DFT results

[DD-r2SCAN] A-type lanthanum oxide, vanadium dopant on a lanthanum site, net magnetization 3 μB (q = -1), 4 μB (q = -2), metastable geometry for q = -1 (remark: it has rearranged away from the named sites; the host also self-traps holes; such values missed their lab check): luminescence band width at 0 K for capture of a hole by the defect with charge -2 = 0.52 eV
[HISS] 4H-silicon carbide, H_{i}-Va_{Si}, Si(k) site, total magnetization 1 μ_B (q = -2) and 0 μ_B (q = -3) (remark: such values missed their lab check): luminescence band width at 0 K for capture of a hole by the defect with charge -3 = 0.44 eV
[HISS] wurtzite GaN (P63mc), P on N's site next to interstitial H, net spin 1 μB at charge 0 and 0 μB at charge -1, in a metastable form at charge 0 (remark: one charge is never the lowest (negative U); such values missed their lab check): emission linewidth at 0 K for electron capture by the 0 charge state = 0.59 eV, luminescence band width at 0 K for capture of a hole by the defect with charge -1 = 0.39 eV
[HSE] m-hafnium oxide, W_{Hf}-Si_{Hf}, net magnetization 2 μB (q = -2), 1 μB (q = -3), metastable geometry for q = -2 (remark: the pair isn't bound at some charges; the host also self-traps holes; such values missed their lab check): luminescence band width at 0 K for capture of a hole by the defect with charge -3 = 0.49 eV
[HISS] monoclinic zirconia, Pt_{Zr}, net magnetization 1 μB (q = -3), 0 μB (q = -4), metastable geometry for q = -4 (remark: one charge is never the lowest (negative U); it has rearranged away from the named sites; a lower electronic state was found; the host also self-traps holes; such values missed their lab check): luminescence band width at 0 K for capture of a hole by the defect with charge -4 = 0.49 eV
[DD-r2SCAN] cubic Y2O3 (Ia-3), Ni on Y's site, on the Y site with 6 O neighbours at a mean 2.28 Å, net spin 1 μB at charge -2 and 0 μB at charge -3, in a metastable form at charge -2 (remark: it has rearranged away from the named sites; a lower electronic state was found; the host also self-traps holes; such values missed their lab check): luminescence band width at 0 K for capture of a hole by the defect with charge -3 = 0.48 eV
[HISS] aluminum nitride, Ta_{Al}, net magnetization 1 μB (q = +1), 2 μB (q = 0) (remark: such values missed their lab check): emission linewidth at 0 K for electron capture by the +1 charge state = 0.50 eV
[DD-r2SCAN] cubic diamond (carbon), Se_{C}, net magnetization 1 μB (q = +1), 0 μB (q = 0) (remark: such values missed their lab check): emission linewidth at 0 K for electron capture by the +1 charge state = 0.31 eV, luminescence band width at 0 K for capture of a hole by the defect with charge 0 = 0.34 eV